{"formula": "tetragonal RbTlSe₂", "sg": "I4/mcm, #140", "xc": "r2SCAN+rVV10", "electron effective mass m* [m_e]": 0.38}
{"formula": "Sr7CaRh2O12", "sg": "R32", "xc": "r2SCAN", "electron effective mass m* [m_e]": 6.10}
{"formula": "monoclinic ordered CrSn₀.₅Ge₀.₅O₄", "sg": "C2/m, #12", "xc": "r2SCAN+U", "electron effective mass m* [m_e]": 1.10}
{"formula": "ZnCr2Se4", "sg": "Fd-3m", "xc": "r2SCAN", "electron effective mass m* [m_e]": 0.27}
{"formula": "orthorhombic Fr₃TiF₆", "sg": "Immm, #71", "xc": "r2SCAN+U", "electron effective mass m* [m_e]": 0.94}
{"formula": "CaSbF5", "sg": "Cc", "xc": "r2SCAN", "electron effective mass m* [m_e]": 1.10}
{"formula": "trigonal ordered Hg₀.₂Cd₀.₈Se", "sg": "P3m1, #156", "xc": "r2SCAN+rVV10", "electron effective mass m* [m_e]": 0.08}
{"formula": "orthorhombic Cu₃P₄S₃Br₃", "sg": "Pnma, #62", "xc": "r2SCAN", "electron effective mass m* [m_e]": 3.20}
{"formula": "rhombohedral BiMgIn₂O₆", "sg": "R3, #146", "xc": "r2SCAN", "electron effective mass m* [m_e]": 0.59}
{"formula": "C6H15Cl2N", "sg": "P-1", "xc": "r2SCAN+rVV10", "electron effective mass m* [m_e]": 4.90}
{"formula": "orthorhombic CaLa₂Fe₃O₉", "sg": "Pnma, #62", "xc": "r2SCAN+U", "electron effective mass m* [m_e]": 0.90}
{"formula": "monoclinic TlBaMnCl₅", "sg": "C2/c, #15", "xc": "r2SCAN+U+rVV10", "electron effective mass m* [m_e]": 2.20}
{"formula": "rhombohedral K₃LiPb₃O₈", "sg": "R3̄m, #166", "xc": "r2SCAN", "electron effective mass m* [m_e]": 0.41}
{"formula": "tetragonal Cs₂SeCl₄", "sg": "I4/mmm, #139", "xc": "r2SCAN+rVV10", "electron effective mass m* [m_e]": 1.00}
{"formula": "TlBiCo2Cl8", "sg": "R-3", "xc": "r2SCAN+U+rVV10", "electron effective mass m* [m_e]": 11.00}
{"formula": "SrYAgTe2S", "sg": "Cmcm", "xc": "r2SCAN+rVV10", "electron effective mass m* [m_e]": 0.53}
{"formula": "tetragonal Ba₂ZrMoO₆", "sg": "I4/mmm, #139", "xc": "r2SCAN+U", "electron effective mass m* [m_e]": 0.64}
{"formula": "rhombohedral Cs₂SrP₂O₆", "sg": "R3̄m, #166", "xc": "r2SCAN", "electron effective mass m* [m_e]": 0.58}
{"formula": "cubic Sc₂V₂O₇", "sg": "Fd3̄m, #227", "xc": "r2SCAN+U", "electron effective mass m* [m_e]": 0.59}
{"formula": "CsHBr2", "sg": "I4/mcm", "xc": "r2SCAN+rVV10", "electron effective mass m* [m_e]": 0.40}
{"formula": "rhombohedral CaMg₂NpO₆", "sg": "R3, #146", "xc": "r2SCAN", "electron effective mass m* [m_e]": 32.00}
{"formula": "orthorhombic TaIBr₃", "sg": "Immm, #71", "xc": "r2SCAN+rVV10", "electron effective mass m* [m_e]": 2.20}
{"formula": "monoclinic LiCa₂InO₄", "sg": "P2/m, #10", "xc": "r2SCAN", "electron effective mass m* [m_e]": 0.38}
{"formula": "monoclinic ordered CuIn₀.₅Ga₀.₅TeSe", "sg": "C2, #5", "xc": "r2SCAN+rVV10", "electron effective mass m* [m_e]": 0.07}